Q: What does PBEsol give for MnAl (space group P4/mmm) (-2.25% uniaxial strain along [001], other dimensions held)?
A: The density of states within about 0.2 eV of the Fermi energy is 0.540 states/eV per atom, the mean carrier speed at the Fermi energy is 4.632 10⁵ m/s, the spin polarization near the Fermi level is -40.77 %, the highest spin moment of any atom is 2.204 μB, the elastic strain energy is 3.291 meV atom⁻¹ and the tension-positive uniaxial stress is -3.624 GPa.
As measured, unstrained MnAl (τ, P4/mmm) has an ordered moment of 1.94 μB (for Mn).